{"compound": "α-cristobalite SiO₂(101) slab bearing 4.9 single silanols (≡Si-OH) per square nanometer of surface", "system": "band of the bend of CH bonded to two C and Hf (mixed with the C-C stretch of CH bonded to two C and Hf; the 4th highest in wavenumber of 6 such; 4 modes per cell) at the reacting site before the step O-Hf(C5H5)2Cl* + H2O → O-Hf(C5H5)2(OH)* + HCl (earlier: HfCp2Cl2 binds at O-H and loses Cl as HCl), 1.6 nm² cell", "method": "r2SCAN+rVV10", "fraction of the band's vibrational character from the assigned motion [%]": 57}